DFT results

## gas-phase reaction ZnH(OSiMe3) → Zn + SiMe3(OH)
transition-state theory on CCSD(T)//PBE0-D3(BJ) results
remark: not checked against measurements
log10 of the high-pressure rate constant in s⁻¹ (200 °C): -17.1
log10 of the high-pressure rate constant in s⁻¹ (300 °C): -11.7
log10 of the high-pressure rate constant in s⁻¹ (400 °C): -8.0